Computed values

LDA gives InSeS (Cm, no. 8) a volume of 23.2 Å³ per atom. optB88-vdW predicts that PtHf3S8 (P2/m, no. 10) has a theoretical smallest direct gap of 1.307 eV. r²SCAN predicts that Sn3Si5 (Pm) has a lattice constant a of 5.877 Å, a lattice constant b of 4.143 Å and a lattice constant c of 8.272 Å. PBEsol gives Mn3VTa2 (P6_3/mmc, no. 194) a magnetic moment of 0.27 μB per atom. PBEsol gives a Li substitutional on Rh in CsCl-type AlRh (1 of 32 replaced) (remark: doubtful) a substitution energy of 1.60 eV. HSE06 predicts that the (110) surface of Ra2YMoO6 (Fm-3m) (8.9 Å film) has a theoretical band gap of 0.00 eV. OFR2 gives the neutral Ga vacancy in GaNi2GeO6 (R3, no. 146) (40-site supercell) a density of states within about 0.4 eV of the Fermi level of 0.170 states/eV per atom, a spin polarisation near the Fermi level of 63.09 %, a net spin moment of the cell of 9 μB and a largest spin moment on one atom of 1.350 μB. BLYP gives a Pt2YSi(100) slab (Pnma, no. 62) (film thickness 7.3 Å) a density of states within about 0.2 eV of the Fermi level of 0.718 states/eV per atom. HSE06 predicts that a Cu3Au-type Ni3Mn(311) slab (film thickness 5.3 Å) has a magnetic moment of 1.63 μB per atom. PBEsol predicts that PtAg8 (I4/mmm) has a volume of 16.4 Å³ per atom. r2SCAN+D4 gives an Al2Au3(10-11) slab (R-3m, no. 166) (film thickness 10.5 Å) a density of states within about 0.2 eV of the Fermi level of 0.354 states/eV per atom. HSE06 predicts that a (10-10) surface slab of AlPdGd (~12 Å thick, outermost Gd replaced by Y) has a magnetic moment of 1.62 μB per atom.